Compound, Space group, Functional, Result
orthorhombic ScMnYS4, "Imma, no. 74", r²SCAN, crystal density 3.30 g/cc; signed distance to the hull of all other phases (positive above) 20 meV atom⁻¹; cohesive energy (E_coh) 5.26 eV per atom
trigonal Na2TeI6, "P312, no. 149", r2SCAN+rVV10, crystal density 4.23 g/cc; signed distance to the hull of all other phases (positive above) 33 meV atom⁻¹; cohesive energy (E_coh) 2.20 eV per atom
monoclinic Bi3Ni3Ti2, "P21/m, no. 11", r2SCAN+rVV10, crystal density 9.53 g/cc; signed distance to the hull of all other phases (positive above) 91 meV atom⁻¹; cohesive energy (E_coh) 4.25 eV per atom; electronic density of states at the Fermi level N(EF) 0.44 per eV per atom
rhombohedral Mn3TiHfSiH3, "R3m, no. 160", PBEsol, crystal density 8.08 g/cc; signed distance to the hull of all other phases (positive above) 39 meV atom⁻¹; electronic density of states at the Fermi level N(EF) 0.47 per eV per atom